First-principles data

crystal  system  theory  remark  result
InGaZnO4 (amorphous)  O atom (bonded to 3 In and 1 Ga; 2.28 Å from the defect) at an O vacancy (charge +2; the missing O was bonded to 3 In and 1 Ga; nearest metals Ga at 2.1 Å, In at 2.3 Å, In at 2.4 Å, In at 2.5 Å and Zn at 3.1 Å)  DFT-r2SCAN  such values missed their lab check; a learned potential made the glass; includes a lasting rearrangement of the glass  ¹⁷O quadrupolar coupling constant C_Q 3.09 MHz; quadrupolar asymmetry parameter η_Q 0.84
amorphous In-Ga-Zn oxide (In:Ga:Zn = 2:2:1)  O atom (bonded to 3 In and 1 Ga at 1.92 to 2.37 Å), defect-free, quenched sample 4  LAK on r2SCAN geometries  such values missed their lab check; a learned potential made the glass  ¹⁷O quadrupolar coupling constant C_Q 2.51 MHz
amorphous ternary oxide containing gallium and zinc in a mole ratio of 1 to 2  O atom (neighbours Ga at 1.95 Å (which has 4 O), Zn at 1.99 Å (4 O), Zn at 2.14 Å (4 O), Zn at 2.15 Å (3 O); 2.77 Å from the defect) at an O vacancy holding one H (charge -1; as H on metal; the missing O was bonded to 2 Ga and 2 Zn; nearest metals Ga at 1.8 Å, Zn at 2.6 Å, Zn at 2.8 Å, Zn at 3.3 Å and Zn at 3.4 Å)  HSE06 on r2SCAN geometries  such values missed their lab check; a learned potential made the glass; metals trap two of the electrons, and in HSE06 such forms are almost never as stable as charge +1; includes a lasting rearrangement of the glass  ¹⁷O quadrupolar coupling constant C_Q -3.04 MHz; quadrupolar asymmetry parameter η_Q 0.77
Ga2O3 (amorphous)  O atom (bonded to 3 Ga at 1.90 to 2.09 Å), melt-quench model no. 4, without defects  LAK on r2SCAN geometries  such values missed their lab check; a learned potential made the glass  ¹⁷O quadrupolar coupling constant C_Q 4.62 MHz
amorphous Ga-Zn oxide (Ga:Zn = 2:1)  O atom (bonded to 2 Ga and 1 Zn; to 2 Ga and 2 Zn without the defect; 2.89 Å from the defect) at an O vacancy holding one H (charge -1; as H on metal; the missing O was bonded to 2 Ga and 1 Zn; nearest metals Ga at 1.3 Å, Ga at 2.0 Å, Zn at 2.1 Å, Ga at 3.1 Å and Ga at 3.3 Å)  LAK on r2SCAN geometries  such values missed their lab check; a learned potential made the glass; metals trap two of the electrons, and in HSE06 such forms are almost never as stable as charge +1; the sign means little, as η is near 1  ¹⁷O quadrupolar coupling constant C_Q 4.19 MHz
amorphous ternary oxide containing indium and gallium in a mole ratio of 2 to 1  O atom (bonded to 3 In and 1 Ga at 1.82 to 2.57 Å), melt-quench model no. 1, without defects  DFT-r2SCAN  such values missed their lab check; a learned potential made the glass  ¹⁷O quadrupolar coupling constant C_Q 4.42 MHz; quadrupolar asymmetry parameter η_Q 0.48
amorphous mixed oxide of indium, gallium and zinc in the atomic proportions 1:1:4  O atom (bonded to 2 In and 1 Zn; 3.99 Å from the defect) at an O vacancy (charge +2; the missing O was bonded to 1 In and 3 Zn; nearest metals In at 2.0 Å, Zn at 2.4 Å, Zn at 2.4 Å, Zn at 2.5 Å and Zn at 3.1 Å)  LAK on r2SCAN geometries  such values missed their lab check; a learned potential made the glass  ¹⁷O quadrupolar coupling constant C_Q 4.22 MHz
amorphous ternary oxide containing indium and zinc in a mole ratio of 1 to 3  O atom (bonded to 2 In and 2 Zn; 3.21 Å from the defect) at an O vacancy (charge 0; the missing O was bonded to 2 In and 2 Zn; nearest metals Zn at 1.6 Å, Zn at 1.8 Å, In at 1.9 Å, In at 2.8 Å and Zn at 2.9 Å)  DFT-r2SCAN  such values missed their lab check; a learned potential made the glass  ¹⁷O quadrupolar coupling constant C_Q -2.33 MHz; quadrupolar asymmetry parameter η_Q 0.89